{"formula": "rubidium tetratitanate (Rb2Ti4O9)", "sg": "C2/m, no. 12", "xc": "r2SCAN", "high-frequency dielectric constant": 4.10, "lowest zone-center optical phonon frequency [cm-1]": 58, "frequency of the highest optical mode at the Γ point (LO–TO splitting included) [cm-1]": 941, "average polar-mode frequency ⟨ω⟩ [cm-1]": 150}